Computed values

HSE06 hybrid DFT predicts that cubic antiperovskite Ca3SiO (110) (terminated by half a layer of Ca, with CaSiO beneath, from the bulk band edges) (remark: The ionisation energy lies outside the usual range, so it may be wrong) has an electron affinity χ of 1.19 eV.

HSE06 hybrid DFT gives PdSiSe3 (100) (C2/m, no. 12) (Se-terminated, with Se and Pd beneath, from the bulk band edges) an electron affinity χ of 4.30 eV.

r2SCAN meta-GGA gives Ba2NH (0001) (R-3m, no. 166) (terminated by half a layer of H, with Ba beneath, from the bulk band edges) an electron affinity χ of 2.22 eV.

HSE06 hybrid DFT predicts that SrSn2Se3 (101) (Immm, no. 71) (SnSe-terminated, with SrSe beneath, from the bulk band edges) has an electron affinity χ of 3.30 eV.

r2SCAN meta-GGA predicts that SrSeO3 (010) (P2_1/m, no. 11) (O-terminated, with SrSeO beneath, from the bulk band edges) has an electron affinity χ of 2.46 eV.

r2SCAN meta-GGA gives cubic antiperovskite Mg3SbN (210) (terminated by half a layer of MgSb, with Mg2N beneath, from the bulk band edges) an electron affinity χ of 3.23 eV.

r²SCAN+U predicts that AlTiW2O8 (100) (P-1, no. 2) (terminated by 3 O, with O beneath, from the bulk band edges) has an electron affinity χ of 4.05 eV.

r²SCAN+U gives Sr3NiNb2O9 (01-12) (P-3m1, no. 164) (terminated by half a layer of O, with SrNbO beneath, from the bulk band edges) an electron affinity χ of 2.46 eV.

r2SCAN meta-GGA predicts that a (001) slab of Cu3V2O9(O2) (C2/m, no. 12) (terminated by half a layer of O, with O, 3 Cu, O, O, 2 O, V and O beneath, from the bulk band edges) has an electron affinity χ of 6.27 eV.

r²SCAN+U+rVV10 predicts that CrF5 (100) (Pbcm, no. 57) (F-terminated, with 2 F beneath, from the bulk band edges) has an electron affinity χ of 8.18 eV.

r2SCAN meta-GGA gives the (110) surface of NbFeSb (F-43m) (ending in NbFeSb over NbFeSb, from the bulk band edges) an electron affinity χ of 3.53 eV.

r2SCAN meta-GGA gives BeAs2 (001) (C2/c, no. 15) (BeAs-terminated, with 2 As beneath, from the bulk band edges) an electron affinity χ of 3.98 eV.

HSE06 hybrid DFT gives SrGaGeH (10-10) (P3m1, no. 156) (Sr-terminated, with Ge beneath, from the bulk band edges) an electron affinity χ of 1.27 eV.

r2SCAN meta-GGA gives RbZn4(BO3)3 (001) (P2/c, no. 13) (terminated by half a layer of RbBO, with O beneath, from the bulk band edges) an electron affinity χ of 2.06 eV.

HSE06 hybrid DFT predicts that Mg2(BO3)F (110) (Pnma, no. 62) (terminated by half a layer of O2F2, with Mg beneath, from the bulk band edges) has an electron affinity χ of 0.51 eV.

HSE06 hybrid DFT predicts that Pr3NS3 (001) (Pnma, no. 62) (S-terminated, with S, Pr, Pr, Pr, NS, NS, Pr, Pr, Pr, S, S, S, S and 2 Pr beneath, from the bulk band edges) (remark: 4f levels left out) has an electron affinity χ of 3.97 eV.

r²SCAN+rVV10 gives the (101) surface of Ag3CuIn4Te8 (P-4) (ending in 2 Te over 2 In, from the bulk band edges) an electron affinity χ of 4.62 eV.

HSE06 hybrid DFT predicts that alpha-CaF2 (110) (terminated by half a layer of CaF2, with CaF2 beneath, from the bulk band edges) has an electron affinity χ of -0.58 eV.

r²SCAN+rVV10 gives Yb(H2PO2)3 (100) (C2/m, no. 12) (H-terminated, with 2 H, H and P beneath, from the bulk band edges) an electron affinity χ of 5.11 eV.

HSE06 hybrid DFT gives BaY2S4 (100) (Pnma, no. 62) (Ba-terminated, with S beneath, from the bulk band edges) an electron affinity χ of 2.21 eV.

HSE06 hybrid DFT predicts that Cu2MgSiTe3S (001) (Cm, no. 8) (terminated by half a layer of Cu, with Te beneath, from the bulk band edges) has an electron affinity χ of 3.41 eV.

r2SCAN meta-GGA gives the (001) surface of Sr6Mg7H26 (C2/m) (ending in Sr over 2 H, from the bulk band edges) an electron affinity χ of 1.26 eV.

HSE06 hybrid DFT predicts that Zr3SnO8 (001) (I-42m, no. 121) (terminated by 2 O, with 2 Zr beneath, from the bulk band edges) has an electron affinity χ of 3.35 eV.

HSE06 hybrid DFT predicts that AgAlSeS (110) (Cc, no. 9) (Ag-terminated, with Se beneath, from the bulk band edges) has an electron affinity χ of 3.67 eV.